Computed values

Ca2AuN (space group Cmcm, #63), (010) facet; r2SCAN; work function Φ 3.96 eV